Computed values

* gas-phase electron-impact dissociative ionization WF$_2$Cl + e⁻ → Cl⁺ + WF$_2$ + 2e⁻: PBE0-D3(BJ)//ωB97X-D3(BJ) (remark: not checked against measurements; a ground state's spin is unsure) thermochemical threshold energy at 0 K 17.19 eV